Computed values

According to PBEsol+D3(BJ), Cd2Zn5S5Se2 (R3m, rhombohedral) has a theoretical widest DOS gap near the Fermi level EF of 1.418 eV and a theoretical E_gap (HOMO-LUMO) of 1.418 eV.
At the rVV10 level, the (100) surface plane of PdPtGe (I-4m2, tetragonal) (7.9-Å-thick slab) shows a density of states N(E) averaged over approximately EF ± 0.2 eV of 0.618 states/eV per atom.
At the PBEsol+DMFT level, Na substituting for Si in Heusler MnCo2Si (Fm-3m) (1 in 8) shows a long-time d-shell moment in the paramagnet (maximum over sites) of 3.351 Bohr magnetons and a maximum equal-time d-shell moment of 3.539 Bohr magnetons.
According to HSE06 hybrid DFT, a neutral Ca vacancy (16-fold site) in Ca3PtZn8 (R-3m) (48-atom cell) has a density of states N(E) averaged over approximately EF ± 0.4 eV of 0.343 states/eV per atom.
At the r2SCAN meta-GGA level, Mg4Hf4Cu3AgZn4 (P-43m, cubic) shows an average volume per atom of 16.7 Å³ per atom.
At the vdW-DF-cx level, an isolated sheet of LaPtI (P-3m1, trigonal) (1-layer slab) shows an electron affinity of 3.81 eV.
According to DFT (PBEsol), a (11-20) slab of RuCu (thickness ≈ 8 Å) has a lattice parameter a of 4.293 angstrom, a b lattice parameter of 4.510 angstrom, an average distance from each atom to its closest neighbor of 2.479 angstrom and a separation of the outermost nuclei along the surface normal of 6.221 angstrom.
At the r2SCAN meta-GGA level, the (101) surface plane of Ga2Te5 (I4/m, tetragonal) (10.3-Å-thick slab) shows an electron affinity of 4.31 eV.